Q: What does PBEsol on HSE06 geometries give for a titanium interstitial (Ti_i) in beta-Si3N4 (charge +1, spin 3/2, about S6 symmetry, nucleus: Ti with 6 N at 2.43 Å, part of the defect and with the most spin) (remark: transition-metal guests' couplings missed their lab check; much of the isotropic part may be the PAW potential's error; the orbital term is left out, and may be large)?
A: The isotropic hyperfine parameter a for ⁴⁷Ti is -1.24 MHz.

Q: What does optB88-vdW//r²SCAN+rVV10 give for MoO2Cl2 adsorbed on a full inhibitor layer of hexamethyldisilazane (bound by SiMe3(NHSiMe3) + H* → SiC3H9* + SiC3H11N; 2.8 per nm²), less one molecule per cell, on amorphous SiO2 with 4.1×10¹⁴ OH/cm² (simulation cell cross-section 1.45 nm²) (remark: not checked against measurements; one patch of a glass that a learned potential made; the slab has a lower form)?
A: The molecular adsorption energy (negative if bound) is -0.67 eV.

Task: estimate the DFT-r2SCAN result for o-ZrO2 (Pca2₁, polar) with 4.69% of O sites vacant and uncompensated (zero stress, Zr32O61 supercell, homogeneous switching via Pbcm with O atoms crossing the cation planes) (remark: the same calculation in r2SCAN+rVV10 missed its lab check; real films switch at far lower fields).
Answer: intrinsic coercive field from max. dE/dP along the path, forward switching 12.8 MV/cm and intrinsic coercive field from the maximum slope of the switching path, backward 12.5 MV/cm

Task: estimate the PBE0-D3(BJ) on r²SCAN+rVV10 geometries result for one NH3 molecule in borophosphosilicate glass (BPSG) with 3 B and 2 P atoms per 14 Si atoms (Si28B6P4O75 cell) (one cell's bottleneck, ring composition 8 Si, 3 B, 1 P, 12 O, center 2.08 Å from the nearest unperturbed host atom, shortest guest–host distance 1.91 Å (H–O)) (remark: not checked against measurements; the glass is a bond-switching model; a lower path may be missing; a structure isn't fully relaxed).
Answer: E_a for diffusion (highest transition state on the easiest route through the glass vs. the most stable site) 1.62 eV

Task: estimate the r²SCAN+rVV10 result for ZnEt2 adsorbed on TiN(111), with a full layer of NH in the places of the next N (coverage 0.68 per nm², intact) (remark: not checked against measurements; an idealized termination).
Answer: E_ads (negative for stable adsorption) -0.60 eV

Task: estimate the DFT (LDA) result for rock-salt MgO with 1 Sr for Mg in 16 formula units (stress-free) (remark: not checked against measurements).
Answer: energy relative to 0.937 rock-salt MgO + 0.063 rock-salt SrO 148.1 meV per formula unit

Q: What does PBEsol on r²SCAN+rVV10 geometries give for substitutional Zr_Hf defect at the (010) 180° domain wall of Pca2_1 Hf0.5Zr0.5O2 (with the tetragonal pattern kept and the polar layers in register, cations ordered in planes that alternate along c, at +1% biaxial strain across the polar axis, charge 0, defect at (0, 0, 0) of the non-polar parent's cell, one defect per 53 Å² of wall) (remark: not checked against measurements)?
A: The defect–domain-wall binding energy (positive = attractive) is 0.016 eV and the absolute energy difference between the two domains is 0.000 eV.

Q: What does DFT-r2SCAN give for 4H-SiC (P63mc) doped with antimony to 1.3×10²¹ cm⁻³ (2.78% of the carbon sites) (neutral impurity under periodic boundary conditions, hexagonal-layer site surrounded by 4 Si, site-symmetry group 3m, cell held at the undoped r2SCAN lattice, without spin-orbit coupling) (remark: the same calculation in HSE06 missed its lab check; another form is close in energy, and other methods may prefer it)?
A: The electron conductivity effective mass is 0.456 m0 and the bare free-carrier plasmon energy is 2.02 eV.

Task: estimate the r²SCAN with a full core hole result for an O atom (of a hydroxyl; neighbours Ga at 1.89 Å (which has 4 O), Zn at 2.15 Å (5 O); H at 0.967 Å; 0.97 Å from the defect) at interstitial H (charge +1; as a hydroxyl; nearest metals Ga at 2.3 Å, Zn at 2.6 Å, Ga at 2.9 Å, In at 3.1 Å and Ga at 3.2 Å) in amorphous In-Ga-Zn oxide (In:Ga:Zn = 2:2:1) (1 eV broadening, energy scale calibrated to ZnO's measured peak) (remark: such values missed their lab check; a learned potential made the glass; includes a lasting rearrangement of the glass).
Answer: E_onset (O K-edge, σ = 0.25 Mb) 533.34 eV, O K-edge XAS centroid (528–548 eV) 539.26 eV, 1st peak energy in O K-XANES (of 2 peaks) 535.9 eV and O K-edge XAS peak position (peak 2 of 2) 539.5 eV

Q: What does rev-vdW-DF2 give for the reaction SiH2Cl* → SiHCl* + H* on Ir(111) (remark: the saddle is mainly another motion than the bond's breaking)?
A: The stretched Si-H bond length in the TS geometry (bond breaking) is 1.51 Å, the rigid-slab imaginary frequency at the first-order saddle point, given as a positive number is 125 cm^-1, the q_Bader(ads) at the TS is 0.48 e and the ZPE correction to the forward barrier is -0.02 eV.

Q: What does r²SCAN-D4/SMD//B3LYP-D4 with 12 explicit outer waters give for the aqueous equilibrium [Zn(H2O)6]²⁺ + CH3O3S⁻ ⇌ [Zn(CH3O3S)(H2O)5]⁺ + H2O (ligand, in any protonation state: methanesulfonate) (remark: the same calculation in ωB97M-V/SMD missed its lab check; the method's mean absolute error on like measurements is 1.9 log units)?
A: The log K for binding at 25 °C is 1.3.

Task: estimate the DFT-PBEsol result for Ag(111).
Answer: work function 4.61 eV

Q: What does rev-vdW-DF2 give for the elementary step RuH2(PF3)2* + * → RuH2(PF3)* + PF3* on Al-terminated RuAl(100) (remark: this method missed its lab check)?
A: The E_TS − E_IS, with the adsorbed reactant as initial state is 1.74 eV.

Task: estimate the HSE06 + transition-state theory with a kT/h prefactor result for a regular Si-N bond near the interface of nitrided SiO2 on Si(001) (1.5 Å into the amorphous SiO2 from interface 1, total charge 0, reaction: Si-N + H2 → Si-H + H-N) (remark: one path at one site in one model; may include a change elsewhere in the stack; not checked against measurements).
Answer: log10 of the reverse-reaction rate per second with zero-point vibrational energy correction, 125 °C -9.2 and log10 of the reverse-reaction rate per second with zero-point vibrational energy correction, 400 °C 0.0

Q: What does RPBE ΔSCF on r²SCAN+rVV10 geometries give for a C atom (in CH3S; bonded to 3 H and S) of reacted MeSH (split into CH3S (on Si) and H (on Si)) on clean NiSi(010) surface (indexed in Pnma with b as the shortest axis) (adsorbed at an areal density of 0.89/nm²) (remark: not checked against measurements; the thin slab distorts; the surface is metastable, as it has a lower form; other products may be lower)?
A: The core-level C 1s binding-energy shift (relative to C bonded to 3 H and S in gaseous MeSH, after adding the adsorbate-free surface's work function) is -2.12 eV.

Task: estimate the PBE0-D3(BJ)/SMD//B3LYP-D4 with no outer waters result for the aqueous conversion of [Mo(OH)5(H2O)]⁻ (distorted octahedral, triplet) to [Mo(OH)5]⁻ (trigonal bipyramidal, triplet) (water gained or lost referenced to the liquid) (remark: not checked against measurements).
Answer: standard ΔG at 25 °C -18.9 kJ mol⁻¹